Simulation summary

neutral Na atom interacting with a neutral Pd atom in vacuum, lowest-energy electronic solution found, head-on encounter, energy as ECM
functional: scalar-relativistic ωB97M-V
remark: not checked against measurements
distance of closest approach at 1000 eV: 0.4981 Å
distance of closest approach at 3000 eV: 0.3293 Å

pristine p(2×2)-reconstructed Si(100) with buckled dimers, Hf atom (in Cl2Hf; bonded to 2 Cl, and to 3 Si of the surface) of reacted HfCl4 (split into Cl2Hf (on Si) and 2 × Cl (on Si)), adsorbed at an areal density of 0.85/nm²
functional: r²SCAN+rVV10
remark: other products may be lower
smallest bond length d(Hf–Cl): 2.29 Å
longest Hf–Cl bond: 2.30 Å
minimum adsorbate–substrate bond length d(Hf–Si): 2.61 Å
maximum Hf–Si bond distance to the substrate: 2.97 Å
height h above the top non-H atom of the adsorbate-free slab: 1.4 Å

Hf0.5Zr0.5O2 in the tetragonal P42/nmc structure with Ba replacing 3.12% of the cations, charge-balanced by vacancies on 1.56% of the O sites, -2% biaxial strain relative to the polar phase's (001) plane, lowest-energy orientation for this phase, one Zr16Hf15BaO63 SQS cell
functional: GGA-PBEsol
remark: not checked against measurements; the tetragonal cell is distorted, and is tetragonal only on average
computed bandgap (counting any defect levels): 3.78 eV

amorphous SiO2 with 4.1 OH/nm², reaction O-H* + Mo(NtBu)2(NMe2)2 → O-Mo(NtBu)2(NMe2)* + HNMe2 (Mo(NtBu)2(NMe2)2 = bis(tert-butylimido)bis(dimethylamido)molybdenum) at a full inhibitor layer of acetic acid (bound by AcOH + OH* → C2H3O2* + H2O; 3.4 per nm²), less one molecule per cell,, surface cell area 1.45 nm²
functional: ωB97M-V//r²SCAN+rVV10
remark: not checked against measurements; one patch of a glass that a learned potential made; the slab has a lower form
reaction energy to the adsorbed products, relative to the separated reactants: -1.60 eV

a-InGaZnO4, O atom (neighbours Ga at 1.93 Å (which has 4 O), Zn at 2.01 Å (5 O), Zn at 2.06 Å (4 O), In at 2.23 Å (6 O); 3.59 Å from the defect) at an O vacancy (charge +2; the missing O was bonded to 1 In and 3 Zn; nearest metals Zn at 2.0 Å, In at 2.2 Å, Zn at 2.4 Å, Zn at 2.7 Å and Zn at 3.3 Å), broadening of 1 eV, energy axis shifted so the ZnO peak matches experiment
functional: r²SCAN with a full core hole
remark: not checked against measurements; a learned potential made the glass; includes a lasting rearrangement of the glass
maximum cross-section σ_max of the 1st of 4 O K-edge absorption peaks: 1.36 Mb
O K-edge absorption cross section at the 2nd of 4 peaks: 0.73 Mb
photoabsorption cross-section σ at the 3rd of 4 O K-edge peaks: 0.60 Mb
maximum cross-section of the 4th of 4 peaks in the O K-edge absorption spectrum: 0.42 Mb

cubic scandium sesquioxide, vacancy-mediated C diffusion on the O sublattice, path: the lowest for long-range travel, charge 0
functional: r²SCAN
remark: not checked against measurements
migration barrier Em: 2.44 eV

amorphous HfO2 with 6.7 OH/nm², reaction [C5H9O2]* + Hf(NMe2)4 → NMe2* + [C5H9O2]Hf(NMe2)3* (Hf(NMe2)4 = tetrakis(dimethylamido)hafnium) at a full inhibitor layer of pivalic acid (bound by tBuCOOH + OH* → C5H9O2* + H2O; 3.3 per nm²), less one molecule per cell,, surface cell area 1.19 nm²
functional: rev-vdW-DF2//r²SCAN+rVV10
remark: not checked against measurements; in the adsorbed product the ligand only bridges to the surface; one patch of a glass that a learned potential made
reaction energy to the adsorbed products, relative to the separated reactants: -0.24 eV

Ir2Al9 [No. 14], r²SCAN geometry, a < b < c setting
functional: LAK + Boltzmann transport with a constant mean free path
remark: the same calculation in r2SCAN missed its lab check
apparent carrier density 1/(e·abs(⟨RH⟩)) at 295 K: 2.56 ×10²² cm⁻³
Hall mobility at 295 K normalized to a 1 nm mean free path: 0.817 cm2/V·s